1. V_O–2F complex near the interface of a-HfO2 on a-SiO2, at a depth of 2.7 Å in amorphous HfO2 from interface 1: HSE06 (remark: one site in one model; includes a wider rearrangement of the stack; involves a charge at which the stack's own anions bond to each other; this method missed its lab check) thermodynamic charge-state transition energy (+2/0) measured from the valence band top of amorphous HfO2 1.12 eV